Simulation summary

crystal  symmetry  method  remark  ΔH_f [eV atom⁻¹]
trigonal LiRu3S6  P-3m1  PET-OMat-S (machine-learned potential)  doubtful: it includes the strain energy of another functional's geometry  -0.4
rhombohedral Li2TaNbSe6  R3  RPBE  doubtful: it includes the strain energy of another functional's geometry  -0.8